| formula | symmetry | system | functional | remark | result |
|---|---|---|---|---|---|
| Ar at the coincidence interface of Cu(111) with Ru(0001) | - | one solute atom per 0.72 nm², matched at 13:12 surface cells, rotated by 16.1°, Ru strained by -2.7% and -2.7% | DFT-PBEsol | the same calculation in r2SCAN missed its lab check; an idealized interface, with no sites tried inside the Ru; the conductor would break within itself first | change in Griffith work of interfacial separation per solute atom (Rice-Wang, negative if embrittling), solute on the copper fracture surface -5.33 eV |
| OH-terminated α-cristobalite SiO2(101) with 4.9 single Si-OH groups per nm² | - | band of the Si-O stretch of O bonded to Hf and Si (one mode per cell) at the reacting site after the step O-H* + Hf(MeCp)2Me(OMe) → O-Hf(MeCp)2(OMe)* + CH4, lateral cell size 1.6 nm² | rev-vdW-DF2 | not checked against measurements; the product may have lower forms | infrared intensity per cell for polarization perpendicular to the surface 290 km/mol |
| cuprite (Cu2O) | - | complex of Cl at the O position and Na at the Cu position (Cl_{O}–Na_{Cu}), charge +1, atom: Cu with 2 O at 1.98 to 1.99 Å and 4 Cu at 2.38 to 2.58 Å, 2.6 Å from the defect | DFT-r2SCAN | - | ground-state Bader charge of Cu 0.45 e; Bader charge difference Δq of Cu (defective minus pristine crystal) -0.10 e |
| amorphous indium gallium zinc oxide with an atomic ratio of In:Ga:Zn = 5:1:3 | - | In atom (neighbours O at 2.07, 2.08, 2.20 and 2.23 Å; nearest metal Zn at 3.19 Å; 2.08 Å from the defect) with the most spin in its sphere at an O vacancy holding one H (charge 0; as H on metal; the missing O was bonded to 2 In and 2 Zn; nearest metals Zn at 2.0 Å, In at 2.1 Å, In at 2.1 Å, Zn at 3.2 Å and Zn at 3.5 Å) | DFT-r2SCAN | not checked against measurements; a learned potential made the glass; it may ionize in a larger cell; this method's Ga and In couplings were 30 to 70% too small in two measured radicals; the isotropic part lacks core polarization; this form is never the stable one in HSE06 | isotropic hyperfine parameter a for In-115 3245 MHz; ¹¹⁵In hyperfine interaction along the principal axis of weakest coupling 3170 MHz; intermediate-magnitude principal value of the ¹¹⁵In hyperfine tensor 3174 MHz; ¹¹⁵In HFCC (largest-magnitude principal component) 3392 MHz |
| amorphous Ga-Zn oxide (Ga:Zn = 1:1) | - | Ga atom (bonded to 4 O; 1.83 Å from the defect) at an O vacancy (charge +2; the missing O was bonded to 3 Ga; nearest metals Ga at 1.8 Å, Ga at 1.8 Å, Ga at 2.3 Å, Zn at 3.3 Å and Zn at 3.4 Å) | LAK on r2SCAN geometries | such values missed their lab check; a learned potential made the glass; includes a lasting rearrangement of the glass | NQCC C_Q for Ga-71 21.2 MHz |
| zinc-blende SiGe | #216 | interstitial Mn atom (Mn_{i}), an ordered alloy, charge +2, spin 5/2, about Td symmetry, nucleus: Mn with 4 Si at 2.51 to 2.52 Å and 6 Ge at 2.83 Å, part of the defect and with the most spin | DFT-HSE06 | - | net spin within the atom's Voronoi cell 4.266 electrons; N_s↑ − N_s↓ in the atom's PAW sphere 0.029 electrons; site-projected net spin of p character (PAW sphere) 0.029 electrons; d-orbital spin population in the atom's PAW sphere 4.077 electrons |
| loss of one Cl atom from adsorbed RhCl3 to the Rh(111) surface, leaving RhCl2* and Cl*, at a boron precoverage of 23.8 atoms per nm² | - | simulation cell of 1.01 nm² in the surface plane | harmonic transition-state theory on rev-vdW-DF2 | this method missed its lab check on clean surfaces' barriers; the layer has a lower arrangement that the search missed; the saddle has no imaginary mode on a rigid slab; the surface itself rearranges; counts from the reactant's rearranged layer; the saddle is mainly another motion than the bond's breaking; may be too fast, as any rise to the separated fragments isn't counted | log10 of the reactive sticking coefficient at 300 °C 0.0 |
| amorphous In2O3 | - | O atom (bonded to 4 In; 2.77 Å from the defect) at interstitial H (charge -1; as H on metal; nearest metals In at 1.7 Å, In at 2.2 Å, In at 2.6 Å, In at 2.8 Å and In at 2.9 Å) | LAK on r2SCAN geometries | such values missed their lab check; a learned potential made the glass; usually not the lowest form at this charge | nuclear quadrupole coupling constant C_Q of ¹⁷O -1.60 MHz |
| 7.6×10²⁰ cm⁻³ Tl-doped SiC (polytype 3C, F-43m, Si-site dopant fraction 1.56%) | - | neutral dopants on a regular lattice, r2SCAN cell of the dopant-free crystal, SOC off | TASK on r2SCAN geometries | not checked against measurements; its carriers are neither clearly free nor bound; the valence band edge is ill-defined | theoretical centre of gravity of the minority-spin impurity band in the band gap above the top of the valence band 0.27 eV; theoretical E_bottom(in-gap impurity band, minority spin) − E_VBM 0.14 eV; theoretical top of the minority-spin in-gap impurity band relative to the VBM 0.38 eV; occupation of the minority-spin impurity band in the band gap 52 %; proportion of the impurity-induced minority-spin gap states residing on thallium 14 %; fraction of the minority-spin in-gap impurity band localized on the nearest neighbors of Tl 31 % |
| rhombohedral AlLaO3 | - | Ni at the Al position (Ni_{Al}), M_tot = 0 μ_B at q = +1, M_tot = 1 μ_B at q = 0 | DD-r2SCAN | such values missed their lab check | Franck–Condon relaxation energy in charge state +1 after a vertical transition from charge state 0 1.17 eV; Huang–Rhys factor S for relaxation in charge state +1 from the geometry of charge state 0 23; effective phonon energy at charge +1, +1/0 configuration coordinate 44 meV; Franck–Condon relaxation energy in charge state 0 after a vertical transition from charge state +1 1.26 eV; Huang–Rhys factor S for relaxation in charge state 0 from the geometry of charge state +1 25; effective phonon energy at charge 0, +1/0 configuration coordinate 45 meV |
| 3C-SiC (F-43m) with Mg on 6.25% of the C sites (3.0×10²¹ cm⁻³) | - | periodic array of neutral dopants, at the undoped r2SCAN lattice, site symmetry 3m, no spin-orbit coupling | LAK on r2SCAN geometries | not checked against measurements; another form is close in energy, and other methods may prefer it | host-core-aligned shift of the valence band maximum (VBM) with doping -0.311 eV; band-unfolding weight of the VBM state 63 %; Mg share of the VB edge 0.5 % |
| elementary step AlH2(dmap)(ads) → AlH2(ads) + dmap(ads) on NiAl(100) with Al termination | - | dmap: 1-dimethylamino-2-propoxide | RPBE//rev-vdW-DF2 | this method puts whole depositions too far uphill | energy change of the surface reaction, each species adsorbed on its own 0.39 eV |